SrNiTeO6 (space group P312), neutral O vacancy, 27-atom cell, from the pure elements
functional: r2SCAN+rVV10
energy of formation: 2.46 eV